DFT results

Formula & Symmetry & System & Functional & Remark & DOS within ~0.4 eV of E$_F$ [states/eV per atom] \\
\hline
BiP & No. 10 & neutral bismuth vacancy, periodic cell with 32 atoms & hybrid DFT (HSE06) & - & 0.231 \\
Ca8Sb5Te & I-4 & - & BEEF-vdW & - & 0.490 \\
Pd14CuBi & Amm2 & - & hybrid DFT (HSE06) & - & 0.947 \\
HfRu$_2$Ge & No. 225 & - & hybrid DFT (HSE06) & - & 0.047 \\
Ca$_2$AgAl$_7$ & No. 99 & - & HSE12s & - & 0.210 \\
Sr$_3$MgAl$_8$ & No. 160 & - & LAK & doubtful & 0.497 \\
CsTcCl6 & R-3m & K substituting for Cs, 1 in 4 & optPBE-vdW & doubtful: the average over energy may be far from the value at the Fermi level itself, and can even change the other way & 0.900 \\
Zr$_6$N$_5$ & No. 12 & - & DFT (r2SCAN) & - & 0.362 \\